Computed values

DFT-r2SCAN predicts that LiTiSe2 in R-3m (on the lattice of LiCrSe2) has a mean distance to the nearest neighbour of 2.627 Å and a mean distance from the Ti site to its 6 nearest neighbours of 2.609 Å.

DFT-PBEsol predicts that Lu3CaSe4 in Cmmm, #65 (same cell size and shape as CaLa3Se4) has a mean distance to the nearest neighbour of 2.956 Å and a mean distance from the Lu site to its 6 nearest neighbours of 2.968 Å.

DFT-PBEsol gives ThCr2Si2-type Cu2BaS2 (under +3.6% shear between [001] and [100]) a mean distance to the nearest neighbour of 2.514 Å, a shortest distance from Cu to its first shell of neighbours of 2.350 Å and a longest distance from Cu to its first shell of neighbours of 2.377 Å.

rev-vdW-DF2 gives 2H-VS2 in P63/mmc (+1.2% shear strain between [1-100] and [0001]) a mean distance to the nearest neighbour of 2.349 Å, a shortest distance from S to its first shell of neighbours of 2.349 Å and a longest distance from S to its first shell of neighbours of 2.352 Å.

DFT-PBEsol gives Ni3Rh3Fe in I4mm, #107 (same cell size and shape as FeCo3Ni3) a mean distance to the nearest neighbour of 2.408 Å and a mean distance from the Rh site to its 12 nearest neighbours of 2.496 Å.

HSE06+D3 predicts that Bi3SbS2Te4 in R3m, #160 (under biaxial strain of -3.6% in the (0001) plane, other dimensions fixed) has a mean distance to the nearest neighbour of 2.914 Å, a shortest distance from Te to its first shell of neighbours of 2.966 Å and a longest distance from Te to its first shell of neighbours of 3.203 Å.

DFT-r2SCAN gives LiLuNiGe in F-43m (on the lattice of LiLuNiSi) a mean distance to the nearest neighbour of 2.637 Å and a mean distance from the Ge site to its 8 nearest neighbours of 2.637 Å.

DFT-HSE06 gives Ca4SrBaP2As2 in I4mm, #107 (same cell size and shape as BaSrCa4P2Sb2) a mean distance to the nearest neighbour of 2.871 Å and a mean distance from the As site to its 4 nearest neighbours of 3.093 Å.

DFT-r2SCAN predicts that Al2Nb4BC in P312, #149 (same cell size and shape as Nb4Ga2BC) has a mean distance to the nearest neighbour of 2.351 Å and a mean distance from the Al site to its 12 nearest neighbours of 2.998 Å.

DFT-r2SCAN predicts that RuAg3Co2 in P3m1 (on the lattice of RuNi3Co2) has a mean distance to the nearest neighbour of 2.410 Å and a mean distance from the Ag site to its 12 nearest neighbours of 2.578 Å.

DFT-r2SCAN gives In2Ga5PSb6 in R3m (on the lattice of In2Ga5PAs6) a mean distance to the nearest neighbour of 2.467 Å and a mean distance from the Sb site to its 4 nearest neighbours of 2.526 Å.

DFT-r2SCAN gives CoNiSi2 in Pmn21 (+3.6% shear strain between [010] and [001]) a mean distance to the nearest neighbour of 2.253 Å, a shortest distance from Co to its first shell of neighbours of 2.208 Å and a longest distance from Co to its first shell of neighbours of 2.385 Å.

DFT-HSE06 gives PtZnLu2O6 in C2/m, #12 (same cell size and shape as La2ZnPtO6) a mean distance to the nearest neighbour of 2.092 Å and a mean distance from the Lu site to its 5 nearest neighbours of 2.282 Å.

DFT-r2SCAN predicts that BaIrSiO6 in P312 (+2.25% shear strain between [0001] and [11-20]) has a mean distance to the nearest neighbour of 1.905 Å, a shortest distance from Ba to its first shell of neighbours of 2.648 Å and a longest distance from Ba to its first shell of neighbours of 2.713 Å.

DFT-r2SCAN gives Al4Ni2CoZr in P4/mmm, #123 (same cell size and shape as TiCoNi2Al4) a mean distance to the nearest neighbour of 2.495 Å and a mean distance from the Zr site to its 12 nearest neighbours of 2.738 Å.

HSE06+D3 predicts that Sb2Se2Te in R3m, #160 (under +2.4% shear between [11-20] and [0001]) has a mean distance to the nearest neighbour of 2.883 Å, a shortest distance from Sb to its first shell of neighbours of 2.792 Å and a longest distance from Sb to its first shell of neighbours of 2.998 Å.

DFT-r2SCAN gives NiPt3Se4 in Fmmm (on the lattice of NiPt3S4) a mean distance to the nearest neighbour of 2.243 Å and a mean distance from the Se site to its 4 nearest neighbours of 2.293 Å.

DFT-PBEsol predicts that CuNi2Au4Co in P4mm, #99 has a mean distance to the nearest neighbour of 2.653 Å and a mean distance from the Au site to its 12 nearest neighbours of 2.700 Å.

DFT-r2SCAN gives InLa6Ge2 in P-62m, #189 (same cell size and shape as La6InSn2) a mean distance to the nearest neighbour of 3.283 Å and a mean distance from the Ge site to its 9 nearest neighbours of 3.379 Å.

r²SCAN+D3(BJ) gives MoF6 in Pnma (-0.75% uniaxial strain along [001]) a mean distance to the nearest neighbour of 1.836 Å, a shortest distance from Mo to its first shell of neighbours of 1.834 Å and a longest distance from Mo to its first shell of neighbours of 1.839 Å.

DFT-HSE06 gives SrAsP2 in P-1, #2 (same cell size and shape as BaAsP2) a mean distance to the nearest neighbour of 2.489 Å and a mean distance from the Sr site to its 10 nearest neighbours of 3.443 Å.

DFT-HSE06 predicts that AgAlSe2 in Pna21 (on the lattice of AgAlS2) has a mean distance to the nearest neighbour of 2.364 Å and a mean distance from the Se site to its 4 nearest neighbours of 2.446 Å.

DFT-r2SCAN predicts that CoMnCaBaO5 in I4/mmm, #139 (ε = +2% along [001], all other strain components zero) has a mean distance to the nearest neighbour of 2.080 Å, a shortest distance from O to its first shell of neighbours of 1.918 Å and a longest distance from O to its first shell of neighbours of 2.009 Å.

DFT-PBEsol gives CuRuCa2O6 in R3, #146 (same cell size and shape as Ca2RuAgO6) a mean distance to the nearest neighbour of 1.975 Å and a mean distance from the Cu site to its 6 nearest neighbours of 2.268 Å.